- MgO6Ru2(1 0 0) surface [P42/mnm]: r2SCAN surface energy γ 1.25 J m-2
- AuN5O14(1 1 -1) surface [P21/c]: r2SCAN+rVV10 surface energy γ 0.21 J m-2
- CdCuF4(1 0 0) surface [I4/mcm]: r2SCAN+U+rVV10 surface energy γ 0.71 J m-2
- O6P4(1 0 -2) surface [P21/m]: r2SCAN+rVV10 surface energy γ 0.15 J m-2
- BaSrAs3 [Pnna], (100) surface: r2SCAN+rVV10 surface energy γ 0.42 J m-2
- Hg3La2O6(10-11) surface [R-3c]: r2SCAN surface energy γ 0.54 J m-2
- Ca3Se4Sn(1 1 1) surface [P4/mmm]: r2SCAN+rVV10 surface energy γ 0.55 J m-2
- ordered Hf0.75Ti0.25V2(1 0 1) surface [Cm]: r2SCAN surface energy γ 2.06 J m-2
- SbSi2Ti5(1 0 5) surface [I4/mcm]: PBEsol surface energy γ 2.07 J m-2
- tetragonal BFe2(1 1 1) surface [I4/mcm]: RPBE surface energy γ 2.53 J m-2
- Al5Se8(3 1 1) surface [F-43m]: r2SCAN+rVV10 surface energy γ 0.37 J m-2
- CN4Ti5(10-17) surface [R-3m]: r2SCAN surface energy γ 1.95 J m-2
- ErWC2 [Pnma], (102) surface: r2SCAN surface energy γ 2.01 J m-2
- spinel Cr2CuTe4(3 1 1) surface: r2SCAN surface energy γ 0.62 J m-2
- BNi3(3 0 1) surface [Pnma], treated as non-magnetic: r2SCAN+rVV10 surface energy γ 3.06 J m-2
- BiSc2O2 [I4/mmm], (103) surface: r2SCAN surface energy γ 0.81 J m-2